{"compound": "Bi16Mg7InO48", "space_group": "Fmmm", "system": "(113) surface", "method": "r²SCAN", "surface energy σ [J m⁻²]": 1.38}
{"compound": "Ca2 N8 Si5", "space_group": "Cc", "system": "(11-2) surface", "method": "r²SCAN", "remark": "may be polar", "surface energy σ [J m⁻²]": 2.13}
{"compound": "B2 Ca1 Rh3", "space_group": "P6/mmm", "system": "(10-10) surface", "method": "r²SCAN", "surface energy σ [J m⁻²]": 1.92}
{"compound": "C1 V2", "space_group": "P-3m1", "system": "(01-11) surface", "method": "r²SCAN", "surface energy σ [J m⁻²]": 2.65}
{"compound": "Al4 Ni2 Sc3", "space_group": "P-6", "system": "(10-10) surface, spin-unpolarized", "method": "r²SCAN", "surface energy σ [J m⁻²]": 1.82}
{"compound": "AgCuF3", "space_group": "P21/c", "system": "(010) surface", "method": "r²SCAN+U+rVV10", "surface energy σ [J m⁻²]": 0.59}
{"compound": "spiroffite (Mn2Te3O8)", "system": "(110) surface", "method": "r²SCAN+U", "surface energy σ [J m⁻²]": 0.39}
{"compound": "Pd8Au2Tl", "space_group": "C2/m", "system": "(010) surface", "method": "r²SCAN", "surface energy σ [J m⁻²]": 1.48}
{"compound": "Ag16 Sb1 Se32 Y15", "space_group": "P1", "system": "(010) surface", "method": "PBEsol", "surface energy σ [J m⁻²]": 0.49}
{"compound": "HgZn3Te4", "space_group": "Pmn21", "system": "(110) surface", "method": "r²SCAN", "surface energy σ [J m⁻²]": 0.22}
{"compound": "Ru3Ir", "space_group": "P63/mmc", "system": "(20-21) surface", "method": "r²SCAN", "surface energy σ [J m⁻²]": 3.13}
{"compound": "Al12Pb", "space_group": "I4/mmm", "system": "(101) surface", "method": "r²SCAN", "surface energy σ [J m⁻²]": 0.77}